Relaxed structures from a DFT study of OOH adsorbed on Rh(111) precovered with 6.0 Cl per nm²

They can include metastable forms and reference structures, such as a clean host or a free molecule. Learned potentials proposed many of the starting structures, and made any amorphous part.

A slab (Cl6HO2Rh64), relaxed in rev-vdW-DF2 with the first 32 atoms held:
73
Lattice="10.7803 0 0 -5.3901 9.336 0 0 0 22.5" pbc="T T F"
Rh 0 1.556 6
Rh 2.695 1.556 6
Rh 5.39 1.556 6
Rh 8.085 1.556 6
Rh -1.347 3.89 6
Rh 1.347 3.89 6
Rh 4.043 3.89 6
Rh 6.738 3.89 6
Rh -2.695 6.224 6
Rh 0 6.224 6
Rh 2.695 6.224 6
Rh 5.39 6.224 6
Rh -4.043 8.558 6
Rh -1.348 8.558 6
Rh 1.348 8.558 6
Rh 4.043 8.558 6
Rh 1.347 0.778 8.2
Rh 4.043 0.778 8.2
Rh 6.738 0.778 8.2
Rh 9.433 0.778 8.2
Rh 0 3.112 8.2
Rh 2.695 3.112 8.2
Rh 5.39 3.112 8.2
Rh 8.085 3.112 8.2
Rh -1.347 5.446 8.2
Rh 1.347 5.446 8.2
Rh 4.043 5.446 8.2
Rh 6.738 5.446 8.2
Rh -2.695 7.78 8.2
Rh 0 7.78 8.2
Rh 2.695 7.78 8.2
Rh 5.39 7.78 8.2
Rh -1.353 6.998 10.347
Rh 5.394 0 10.388
Rh 10.776 0.001 10.353
Rh -1.348 2.336 10.352
Rh 1.338 2.333 10.387
Rh 4.028 2.329 10.376
Rh 6.742 2.349 10.399
Rh -2.689 4.67 10.391
Rh 0.007 4.681 10.356
Rh 2.695 4.661 10.409
Rh 5.378 4.671 10.365
Rh -4.042 7.01 10.392
Rh 1.359 7.008 10.398
Rh 4.052 7.002 10.414
Rh -2.69 9.334 10.356
Rh 2.672 9.326 10.372
Rh -0.011 1.557 12.505
Rh 8.059 1.579 12.534
Rh 6.76 3.885 12.536
Rh 4.037 8.536 12.545
Rh -4.051 8.578 12.543
Rh 2.688 1.525 12.553
Rh 5.377 1.561 12.553
Rh -1.329 3.882 12.556
Rh 1.336 3.916 12.569
Rh 4.012 3.856 12.566
Rh -2.672 6.24 12.637
Rh 0.032 6.233 12.55
Rh 2.722 6.205 12.586
Rh 5.379 6.248 12.554
Rh -1.326 8.584 12.554
Rh 1.364 8.585 12.586
O -1.256 7.05 13.788
Cl 9.314 0.743 14.39
Cl 6.677 5.469 14.444
Cl 1.955 0.364 14.545
Cl 4.748 2.678 14.542
Cl 0 3.879 14.544
O 1.129 8.682 14.501
Cl 2.992 6.137 14.871
H 1.592 7.911 14.906

A slab (Cl6HO2Rh64), relaxed in rev-vdW-DF2 with the first 32 atoms held:
73
Lattice="10.7803 0 0 -5.3901 9.336 0 0 0 22.5" pbc="T T F"
Rh 0 1.556 6
Rh 2.695 1.556 6
Rh 5.39 1.556 6
Rh 8.085 1.556 6
Rh -1.347 3.89 6
Rh 1.347 3.89 6
Rh 4.043 3.89 6
Rh 6.738 3.89 6
Rh -2.695 6.224 6
Rh 0 6.224 6
Rh 2.695 6.224 6
Rh 5.39 6.224 6
Rh -4.043 8.558 6
Rh -1.348 8.558 6
Rh 1.348 8.558 6
Rh 4.043 8.558 6
Rh 1.347 0.778 8.2
Rh 4.043 0.778 8.2
Rh 6.738 0.778 8.2
Rh 9.433 0.778 8.2
Rh 0 3.112 8.2
Rh 2.695 3.112 8.2
Rh 5.39 3.112 8.2
Rh 8.085 3.112 8.2
Rh -1.347 5.446 8.2
Rh 1.347 5.446 8.2
Rh 4.043 5.446 8.2
Rh 6.738 5.446 8.2
Rh -2.695 7.78 8.2
Rh 0 7.78 8.2
Rh 2.695 7.78 8.2
Rh 5.39 7.78 8.2
Rh 0.012 0.006 10.39
Rh 8.082 0.01 10.402
Rh -1.345 2.329 10.366
Rh 1.341 2.323 10.388
Rh 4.037 2.347 10.365
Rh 6.732 2.321 10.366
Rh -2.686 4.673 10.386
Rh -0.014 4.663 10.37
Rh 2.679 4.673 10.367
Rh 5.396 4.665 10.365
Rh -1.329 6.996 10.374
Rh 1.349 6.999 10.409
Rh 4.033 7.019 10.371
Rh 6.728 6.994 10.372
Rh -2.694 9.332 10.359
Rh -0.005 9.327 10.397
Rh 8.023 1.541 12.541
Rh 4.024 3.891 12.514
Rh 6.732 3.896 12.519
Rh -2.697 6.194 12.534
Rh 2.674 6.236 12.54
Rh 5.399 6.219 12.53
Rh -1.334 8.546 12.524
Rh -4.047 8.554 12.525
Rh 4.049 8.572 12.542
Rh 2.733 1.555 12.55
Rh 5.365 1.567 12.557
Rh -1.342 3.92 12.63
Rh 1.372 3.892 12.555
Rh 0.007 6.254 12.581
Rh 1.356 8.564 12.592
Rh 0.042 1.51 12.699
O 0.073 3.168 13.807
Cl 4.055 5.526 14.414
Cl -2.699 7.708 14.405
Cl 4.007 1.736 14.542
Cl 7.758 3.042 14.469
O 0.111 5.963 14.488
Cl 10.154 0.138 14.604
H 0.429 6.801 14.905
Cl 1.337 8.768 14.888

A slab (Cl6HO2Rh64), relaxed in rev-vdW-DF2 with the first 32 atoms held:
73
Lattice="10.7803 0 0 -5.3901 9.336 0 0 0 22.5" pbc="T T F"
Rh 0 1.556 6
Rh 2.695 1.556 6
Rh 5.39 1.556 6
Rh 8.085 1.556 6
Rh -1.347 3.89 6
Rh 1.347 3.89 6
Rh 4.043 3.89 6
Rh 6.738 3.89 6
Rh -2.695 6.224 6
Rh 0 6.224 6
Rh 2.695 6.224 6
Rh 5.39 6.224 6
Rh -4.043 8.558 6
Rh -1.348 8.558 6
Rh 1.348 8.558 6
Rh 4.043 8.558 6
Rh 1.347 0.778 8.2
Rh 4.043 0.778 8.2
Rh 6.738 0.778 8.2
Rh 9.433 0.778 8.2
Rh 0 3.112 8.2
Rh 2.695 3.112 8.2
Rh 5.39 3.112 8.2
Rh 8.085 3.112 8.2
Rh -1.347 5.446 8.2
Rh 1.347 5.446 8.2
Rh 4.043 5.446 8.2
Rh 6.738 5.446 8.2
Rh -2.695 7.78 8.2
Rh 0 7.78 8.2
Rh 2.695 7.78 8.2
Rh 5.39 7.78 8.2
Rh 2.69 0.019 10.372
Rh 8.085 0.01 10.389
Rh -1.35 2.34 10.371
Rh 1.336 2.344 10.385
Rh 4.044 2.337 10.369
Rh 6.734 2.337 10.357
Rh 0.001 4.649 10.379
Rh -2.699 4.685 10.384
Rh 2.692 4.689 10.393
Rh 5.381 4.664 10.411
Rh -1.348 6.998 10.351
Rh 1.354 7.009 10.387
Rh 4.031 7.007 10.409
Rh 6.725 6.999 10.36
Rh -5.384 9.328 10.365
Rh -0.011 9.326 10.368
Rh 2.696 1.549 12.531
Rh 8.076 1.563 12.506
Rh 4.071 3.875 12.548
Rh 6.706 3.898 12.541
Rh -2.724 6.238 12.518
Rh 0 6.266 12.545
Rh -4.051 8.563 12.521
Rh -1.345 8.554 12.521
Rh 0.01 1.505 12.55
Rh 5.378 1.53 12.553
Rh -1.355 3.907 12.647
Rh 1.331 3.887 12.632
Rh 5.384 6.2 12.59
Rh 2.708 6.259 12.574
Rh 1.32 8.557 12.565
Rh 4.05 8.564 12.558
O 0.007 4.785 13.808
Cl 7.97 3.165 14.445
Cl -2.643 7.774 14.401
Cl 5.993 0.356 14.546
Cl 10.145 0.362 14.547
Cl 2.827 2.978 14.455
O 2.457 6.475 14.477
Cl 5.453 5.836 14.873
H 3.339 6.365 14.909

A slab (Cl6HO2Rh64), relaxed in rev-vdW-DF2 with the first 32 atoms held:
73
Lattice="10.7803 0 0 -5.3901 9.336 0 0 0 22.5" pbc="T T F"
Rh 0 1.556 6
Rh 2.695 1.556 6
Rh 5.39 1.556 6
Rh 8.085 1.556 6
Rh -1.347 3.89 6
Rh 1.347 3.89 6
Rh 4.043 3.89 6
Rh 6.738 3.89 6
Rh -2.695 6.224 6
Rh 0 6.224 6
Rh 2.695 6.224 6
Rh 5.39 6.224 6
Rh -4.043 8.558 6
Rh -1.348 8.558 6
Rh 1.348 8.558 6
Rh 4.043 8.558 6
Rh 1.347 0.778 8.2
Rh 4.043 0.778 8.2
Rh 6.738 0.778 8.2
Rh 9.433 0.778 8.2
Rh 0 3.112 8.2
Rh 2.695 3.112 8.2
Rh 5.39 3.112 8.2
Rh 8.085 3.112 8.2
Rh -1.347 5.446 8.2
Rh 1.347 5.446 8.2
Rh 4.043 5.446 8.2
Rh 6.738 5.446 8.2
Rh -2.695 7.78 8.2
Rh 0 7.78 8.2
Rh 2.695 7.78 8.2
Rh 5.39 7.78 8.2
Rh 0.003 0.001 10.353
Rh 2.691 0.001 10.392
Rh 8.081 0 10.351
Rh -1.346 2.345 10.351
Rh 1.356 2.341 10.418
Rh 6.728 2.326 10.403
Rh 4.041 2.353 10.38
Rh -2.697 4.672 10.355
Rh 0.001 4.658 10.393
Rh 2.694 4.671 10.409
Rh 5.39 4.677 10.408
Rh -4.042 7 10.356
Rh -1.35 7.014 10.351
Rh 1.342 6.99 10.355
Rh 4.04 6.999 10.387
Rh -0.001 9.33 10.389
Rh 8.059 1.545 12.521
Rh 0.018 1.566 12.541
Rh -1.368 3.88 12.546
Rh 0.009 6.191 12.55
Rh 1.364 8.549 12.55
Rh -4.061 8.556 12.545
Rh 4.042 8.557 12.5
Rh 2.674 1.567 12.553
Rh 5.407 1.567 12.55
Rh 1.324 3.867 12.594
Rh 4.056 3.924 12.586
Rh 6.738 3.894 12.559
Rh -2.697 6.219 12.55
Rh 2.66 6.222 12.568
Rh 5.418 6.231 12.563
Rh -1.346 8.549 12.648
O -1.314 6.923 13.794
Cl 4.042 0.882 14.437
Cl 9.446 0.857 14.389
O 1.131 3.733 14.517
Cl 8.065 3.988 14.534
Cl 2.014 7.41 14.546
Cl 6.104 7.427 14.545
H 2.023 3.874 14.914
Cl 4.239 4.253 14.861

A slab (Cl6HO2Rh64), relaxed in rev-vdW-DF2 with the first 32 atoms held:
73
Lattice="10.7803 0 0 -5.3901 9.336 0 0 0 22.5" pbc="T T F"
Rh 0 1.556 6
Rh 2.695 1.556 6
Rh 5.39 1.556 6
Rh 8.085 1.556 6
Rh -1.347 3.89 6
Rh 1.347 3.89 6
Rh 4.043 3.89 6
Rh 6.738 3.89 6
Rh -2.695 6.224 6
Rh 0 6.224 6
Rh 2.695 6.224 6
Rh 5.39 6.224 6
Rh -4.043 8.558 6
Rh -1.348 8.558 6
Rh 1.348 8.558 6
Rh 4.043 8.558 6
Rh 1.347 0.778 8.2
Rh 4.043 0.778 8.2
Rh 6.738 0.778 8.2
Rh 9.433 0.778 8.2
Rh 0 3.112 8.2
Rh 2.695 3.112 8.2
Rh 5.39 3.112 8.2
Rh 8.085 3.112 8.2
Rh -1.347 5.446 8.2
Rh 1.347 5.446 8.2
Rh 4.043 5.446 8.2
Rh 6.738 5.446 8.2
Rh -2.695 7.78 8.2
Rh 0 7.78 8.2
Rh 2.695 7.78 8.2
Rh 5.39 7.78 8.2
Rh 2.692 0.012 10.362
Rh 1.327 2.326 10.376
Rh 4.042 2.331 10.356
Rh 6.739 2.345 10.369
Rh 9.421 2.331 10.391
Rh 0.01 4.662 10.365
Rh 2.694 4.674 10.352
Rh 5.379 4.675 10.389
Rh 8.08 4.67 10.361
Rh -1.36 6.994 10.391
Rh 1.332 7.018 10.393
Rh 4.055 7.017 10.382
Rh 6.729 7.001 10.366
Rh -0.006 9.327 10.386
Rh 2.684 9.329 10.404
Rh 5.383 9.325 10.388
Rh 2.7 1.55 12.518
Rh 5.392 1.55 12.535
Rh -0.011 1.558 12.536
Rh 1.349 3.898 12.526
Rh 4.045 3.867 12.511
Rh 6.74 3.871 12.548
Rh -2.699 6.221 12.507
Rh 2.662 6.211 12.53
Rh -3.998 8.588 12.54
Rh 8.057 1.59 12.551
Rh -1.318 3.89 12.557
Rh 0.006 6.203 12.563
Rh 5.369 6.223 12.65
Rh 1.308 8.523 12.581
Rh -1.355 8.564 12.556
Rh 4.052 8.585 12.693
O 3.913 6.939 13.831
Cl 2.768 3.164 14.42
Cl 6.618 2.051 14.497
Cl 6.805 5.553 14.477
O 1.195 8.335 14.516
Cl -2.632 8.743 14.541
Cl 10.023 0.699 14.598
Cl -0.571 4.97 14.553
H 1.979 7.853 14.851

A slab (Cl6HO2Rh64), relaxed in rev-vdW-DF2 with the first 32 atoms held:
73
Lattice="10.7803 0 0 -5.3901 9.336 0 0 0 22.5" pbc="T T F"
Rh 0 1.556 6
Rh 2.695 1.556 6
Rh 5.39 1.556 6
Rh 8.085 1.556 6
Rh -1.347 3.89 6
Rh 1.347 3.89 6
Rh 4.043 3.89 6
Rh 6.738 3.89 6
Rh -2.695 6.224 6
Rh 0 6.224 6
Rh 2.695 6.224 6
Rh 5.39 6.224 6
Rh -4.043 8.558 6
Rh -1.348 8.558 6
Rh 1.348 8.558 6
Rh 4.043 8.558 6
Rh 1.347 0.778 8.2
Rh 4.043 0.778 8.2
Rh 6.738 0.778 8.2
Rh 9.433 0.778 8.2
Rh 0 3.112 8.2
Rh 2.695 3.112 8.2
Rh 5.39 3.112 8.2
Rh 8.085 3.112 8.2
Rh -1.347 5.446 8.2
Rh 1.347 5.446 8.2
Rh 4.043 5.446 8.2
Rh 6.738 5.446 8.2
Rh -2.695 7.78 8.2
Rh 0 7.78 8.2
Rh 2.695 7.78 8.2
Rh 5.39 7.78 8.2
Rh 8.083 0.018 10.378
Rh -1.342 2.327 10.372
Rh 1.343 2.345 10.369
Rh 4.027 2.322 10.376
Rh 6.729 2.334 10.363
Rh -2.707 4.687 10.38
Rh -0.011 4.663 10.367
Rh 2.708 4.667 10.375
Rh 5.397 4.666 10.399
Rh -1.33 6.995 10.359
Rh 1.352 7.014 10.366
Rh 4.033 6.994 10.402
Rh 6.723 7.008 10.364
Rh -2.696 9.334 10.352
Rh -0.013 9.331 10.429
Rh 5.396 9.317 10.4
Rh 0.002 1.559 12.542
Rh 2.672 1.565 12.544
Rh 8.094 1.559 12.529
Rh -1.342 3.912 12.528
Rh 1.331 3.882 12.523
Rh 6.742 3.926 12.53
Rh -2.687 6.232 12.534
Rh -0.003 6.227 12.534
Rh 2.713 6.21 12.534
Rh -4.073 8.531 12.535
Rh 5.349 1.541 12.575
Rh 4.046 3.87 12.555
Rh 5.369 6.218 12.596
Rh -1.306 8.55 12.561
Rh 1.338 8.596 12.575
Rh 4.027 8.571 12.574
O -2.636 7.724 13.971
Cl 8.17 3.21 14.417
Cl 1.296 5.406 14.402
Cl 1.257 1.262 14.515
Cl 4.683 2.703 14.543
Cl 2.681 8.718 14.545
Cl 5.379 6.242 14.906
O -2.589 7.554 15.446
H -3.488 7.139 15.565
